[a collision-limit estimate on PBE0-D3(BJ)] the gas-phase reaction Cr(C2H4)(CO)5 → Cr(CO)5 + C2H4 (remark: not checked against measurements): upper limit of log10 k∞ (k∞ in s⁻¹) at 200 °C = 5.7, upper limit of log10 k∞ (k∞ in s⁻¹) at 300 °C = 7.9, upper limit of log10 k∞ (k∞ in s⁻¹) at 400 °C = 9.4
[a collision-limit estimate on PBE0-D3(BJ)] gas-phase reaction Ti(NMe2)4 → Ti(NMe2)3 + NMe2 (remark: not checked against measurements): upper limit of log10 k∞ (k∞ in s⁻¹) at 200 °C = -15.1, upper limit of log10 k∞ (k∞ in s⁻¹) at 300 °C = -9.0, upper limit of log10 k∞ (k∞ in s⁻¹) at 400 °C = -4.7
[a collision-limit estimate on ωB97M-V//PBE0-D3(BJ)] gas-phase reaction RhH(PF3)4 → Rh(PF3)4 + H (remark: not checked against measurements): upper limit of log10 k∞ (k∞ in s⁻¹) at 200 °C = -17.3, upper limit of log10 k∞ (k∞ in s⁻¹) at 300 °C = -11.2, upper limit of log10 k∞ (k∞ in s⁻¹) at 400 °C = -6.8
[a collision-limit estimate on ωB97M-V//PBE0-D3(BJ)] gas-phase reaction InMe3(OH2) → InMe3 + H2O (remark: not checked against measurements; at the collision or kT/h limit): upper limit of log10 k∞ (k∞ in s⁻¹) at 400 °C = 13.1
[a collision-limit estimate on PBE0-D3(BJ)] gas-phase reaction GeBr → Ge + Br (remark: not checked against measurements): upper limit of log10 k∞ (k∞ in s⁻¹) at 200 °C = -23.1, upper limit of log10 k∞ (k∞ in s⁻¹) at 300 °C = -16.6, upper limit of log10 k∞ (k∞ in s⁻¹) at 400 °C = -12.0
[a collision-limit estimate on ωB97M(2)//PBE0-D3(BJ)] gas-phase reaction NbCl4(OiPr) → NbCl4 + OiPr (remark: not checked against measurements): upper limit of log10 k∞ (k∞ in s⁻¹) at 200 °C = -18.2, upper limit of log10 k∞ (k∞ in s⁻¹) at 300 °C = -11.6, upper limit of log10 k∞ (k∞ in s⁻¹) at 400 °C = -6.9
[a collision-limit estimate on PBE0-D3(BJ)] gas-phase reaction La(thd)3 → La(thd)2 + thd, thd: 2,2,6,6-tetramethyl-3,5-heptanedionato (remark: not checked against measurements; the functionals disagree widely): upper limit of log10 k∞ (k∞ in s⁻¹) at 200 °C = -32.5, upper limit of log10 k∞ (k∞ in s⁻¹) at 300 °C = -22.9, upper limit of log10 k∞ (k∞ in s⁻¹) at 400 °C = -16.2
[a collision-limit estimate on ωB97M-V//PBE0-D3(BJ)] gas-phase reaction AlMeCl2(PH3) → AlMeCl2 + PH3 (remark: not checked against measurements): upper limit of log10 k∞ (k∞ in s⁻¹) at 200 °C = 10.8, upper limit of log10 k∞ (k∞ in s⁻¹) at 300 °C = 11.9, upper limit of log10 k∞ (k∞ in s⁻¹) at 400 °C = 12.6
[a collision-limit estimate on ωB97M(2)//PBE0-D3(BJ)] gas-phase reaction CuBr → Cu + Br (remark: not checked against measurements): upper limit of log10 k∞ (k∞ in s⁻¹) at 200 °C = -21.1, upper limit of log10 k∞ (k∞ in s⁻¹) at 300 °C = -14.9, upper limit of log10 k∞ (k∞ in s⁻¹) at 400 °C = -10.5
[a collision-limit estimate on ωB97M-V//PBE0-D3(BJ)] gas-phase reaction MgCl(NHtBu) → MgCl + NHtBu (remark: not checked against measurements): upper limit of log10 k∞ (k∞ in s⁻¹) at 200 °C = -17.7, upper limit of log10 k∞ (k∞ in s⁻¹) at 300 °C = -11.3, upper limit of log10 k∞ (k∞ in s⁻¹) at 400 °C = -6.9
[a collision-limit estimate on PBE0-D3(BJ)] the gas-phase reaction [GaCl2Br]2 → 2 GaCl2Br (remark: not checked against measurements): upper limit of log10 k∞ (k∞ in s⁻¹) at 200 °C = 8.7, upper limit of log10 k∞ (k∞ in s⁻¹) at 300 °C = 10.5, upper limit of log10 k∞ (k∞ in s⁻¹) at 400 °C = 11.8
[a collision-limit estimate on r²SCAN-D4//PBE0-D3(BJ)] the gas-phase reaction In(OH)2 → In(OH) + OH (remark: not checked against measurements): upper limit of log10 k∞ (k∞ in s⁻¹) at 200 °C = -3.7, upper limit of log10 k∞ (k∞ in s⁻¹) at 300 °C = -0.1, upper limit of log10 k∞ (k∞ in s⁻¹) at 400 °C = 2.3
[a collision-limit estimate on ωB97M-V//PBE0-D3(BJ)] the gas-phase reaction Si(NMe2)3(NEtMe) → Si(NMe2)2(NEtMe) + NMe2 (remark: not checked against measurements): upper limit of log10 k∞ (k∞ in s⁻¹) at 200 °C = -25.7, upper limit of log10 k∞ (k∞ in s⁻¹) at 300 °C = -17.6, upper limit of log10 k∞ (k∞ in s⁻¹) at 400 °C = -11.9
[a collision-limit estimate on r²SCAN-D4//PBE0-D3(BJ)] gas-phase reaction BCl2(dmp) → BCl2 + dmp, dmp: 3-dimethylaminopropyl (remark: not checked against measurements): upper limit of log10 k∞ (k∞ in s⁻¹) at 200 °C = -31.5, upper limit of log10 k∞ (k∞ in s⁻¹) at 300 °C = -22.3, upper limit of log10 k∞ (k∞ in s⁻¹) at 400 °C = -15.7
[a collision-limit estimate on ωB97M-V//PBE0-D3(BJ)] the gas-phase reaction BHBr2 → BBr2 + H (remark: not checked against measurements): upper limit of log10 k∞ (k∞ in s⁻¹) at 200 °C = -31.7, upper limit of log10 k∞ (k∞ in s⁻¹) at 300 °C = -23.2, upper limit of log10 k∞ (k∞ in s⁻¹) at 400 °C = -17.3
[a collision-limit estimate on ωB97M-V//PBE0-D3(BJ)] gas-phase reaction SiCl2(AsH3) → SiCl2 + AsH3 (remark: not checked against measurements; at the collision or kT/h limit): upper limit of log10 k∞ (k∞ in s⁻¹) at 200 °C = 13.0